intermetallic Fe3RuCoNi2 (Amm2) was studied in PET-OMat-S (machine-learned potential), where its highest zone-center phonon frequency of the computed cell equals 298.7 cm^-1.